Computed values

Crystal & Space group & Case & Functional & Remark & Result \\
\hline
monoclinic Lu1 O4 W1 & P2/c & - & r2SCANh & - & calculated band-gap energy 1.28 eV \\
orthorhombic Fe13 Re3(0 1 1) & Amm2 & - & r2SCAN & - & surface energy 2.78 J/m^2 \\
Sc2V2O7 & Fd-3m & - & r2SCAN+U & - & net spin moment 0.18 μB/atom \\
monoclinic ferric arsenate(0 1 1) & - & - & HSE06, as a correction to r2SCAN+rVV10 & about 0.6 eV less on a face of like energy & HSE06 depth of the valence band maximum below the vacuum level 9.71 eV; HSE06 electron affinity of the most stable surface 5.57 eV \\
orthorhombic Cu1 Hf1 Ir1(0 2 1) & Cmcm & - & r2SCAN & - & surface energy 2.12 J/m^2 \\
monoclinic Ge1 Ni1 P1(1 0 $\bar{1}$) & P2$_{1}$/c & slab: large & r2SCAN & - & r²SCAN ΔE$_{ads}$(C) 3.27 eV; r²SCAN ΔE$_{ads}$(O) 0.45 eV; E$_{ads}$(C) − E$_{ads}$(O) (r2SCAN) 2.821 eV \\
rhombohedral Ga1 Si1 Te1(0001) & R$\bar{3}$m & - & r2SCAN & - & surface energy 0.03 J/m^2 \\
CdIn4Sb4S & Cm & - & the study of doping limits (r2SCAN+rVV10, against HSE06's band edges) & - & p-type dopability limit above the valence band edge -0.06 eV; n-type pinning energy below the CBM -0.296 eV \\
tetragonal Ge1 La5 Se4 & I4/m & - & r2SCAN & - & bulk elastic modulus 69 GPa \\
Sr2GdTaO6 & P21/c & (11-1) surface & r2SCAN & - & surface energy 1.17 J/m^2 \\
rhombohedral Sb2Te3 & R-3m & - & r2SCAN+U+rVV10 & - & interlayer sliding barrier 2.81 meV Å⁻² \\
Sc3CdO & Pm-3m & - & r2SCAN+rVV10 & - & volume per atom 17.2 Å³ per atom \\
hexagonal Ag1 Ba1 P1(10$\bar{1}$2) & P6$_{3}$/mmc & - & r2SCAN & on (10−12), C next to Ba, H to Ba and P & r2SCAN CH$_{4}$* dissociation barrier 1.30 eV; r2SCAN E$_{act}$ for surface dissociation of CH$_{4}$ (gas-phase initial state) 1.136 eV; r2SCAN saddle-point energy for CH$_{4}$ dissociation 1.14 eV \\
orthorhombic Ba2 Fe4 Nd2 O11 & Cmmm & - & HSE06 & - & theoretical density 6.63 g/cm^3; E$_{hull}$ (compound itself excluded from the hull) 9 meV atom⁻¹ \\
chalcopyrite lithium gallium telluride & - & - & HSE06+D3 & - & net spin moment 0.00 μB/atom \\
CaPd4P3 & P4/mmm & - & r2SCAN & - & volume per atom 16.1 Å³ per atom \\
orthorhombic Al1 Cu2 La2(0 1 1) & Immm & - & r2SCAN+rVV10 & - & surface energy 1.05 J/m^2 \\
tetragonal B1 Pr1 Pt3 & P4mm & - & r2SCAN & 4f moments left out & net spin moment 0.00 μB/atom \\
orthorhombic Cu1 Sc3 Si2 & Pnma & - & r2SCAN & - & volume per atom 18.4 Å³ per atom \\
triclinic Al7 B16 Bi8 Cu1 O48 & P1 & - & r2SCAN0 & the magnetic order is undecided & maximum on-site magnetic moment 1.11 μB; magnetization 0.02 T \\
orthorhombic sodium monouranate(0 1 0) & Pbam & - & r2SCAN & - & E$_{ads}$(H) on an anion -0.29 eV \\
CdSn2O5 & Cmcm & - & the study of doping limits (r2SCAN, against HSE06's band edges) & - & n-type pinning energy below the CBM -1.41 eV; p-type dopability limit above the valence band edge 1.26 eV \\
monoclinic Rh3 Te4 & C2/m & - & r2SCAN & - & E$_{f}$ -0.43 eV per atom \\
monoclinic Ca2 O4 V1 & P2$_{1}$/c & - & r2SCAN+U & - & theoretical density 3.50 g/cm^3; E$_{hull}$ (compound itself excluded from the hull) 48 meV atom⁻¹ \\